HSE06 hybrid DFT predicts that ordered In$_2$S$_2$Te$_{0.5}$Se$_{0.5}$ in Imm2 has a theoretical energy gap of 2.45 eV.